DFT results

half-Heusler NbCoSb [F-43m] ((001) plane strained biaxially by +2.4%, remaining dimensions unchanged) was studied in PBEsol, where its mean Fermi velocity ⟨v<sub>F</sub>⟩ equals 1.945 10⁵ m/s, its energy difference ΔE with respect to the unstrained lattice equals 22.72 meV per atom and its half-trace of the in-plane stress tensor (compression negative) equals 8.524 GPa. Co3Ni4Ge4 [P3m1] (-0.5% biaxial strain in the (11-20) plane) was studied in PBEsol, where its mean atomic volume equals 11.8 A^3/atom. zinc-blende InP [F-43m] (+2.4% uniaxial strain along [001], other dimensions held) was studied in PBEsol, where its theoretical energy gap equals 0.39 eV. Experiment gives unstrained InP (sphalerite, F-43m) a band gap of 1.35 eV (at Γ). ScGe<sub>2</sub>SbTe<sub>5</sub> [P3m1] was studied in vdW-DF-cx, where its heat of formation equals -0.44 eV atom⁻¹.